[PBE0-D3(BJ)] gas-phase reaction NbCl4(SMe) → NbCl4 + SMe: reactant Nb-S distance to the leaving group = 2.345 Å, total Wiberg-Mayer bond order to the dissociating ligand = 1.17, relaxed bond stiffness (inverse compliance) of the bond being cleaved = 205 N/m, atoms-in-molecules (AIM) charge on the leaving ligand in the reactant = -0.28 e, electronic dissociation energy to unrelaxed fragments = 289 kJ/mol